crystal  functional  remark  0 K thermochemical limit for the reaction [eV]
gas-phase EI fragmentation pathway MgCl(OH) + e⁻ → Mg(OH) + Cl⁺ + 2e⁻  B2GP-PLYP-D3(BJ)//ωB97X-D3(BJ)  not checked against measurements  17.61
PbO⁻ formation by electron attachment to gas-phase PbOF with loss of a neutral fluorine atom  PBE0-D3(BJ)//ωB97X-D3(BJ)  not checked against measurements  2.04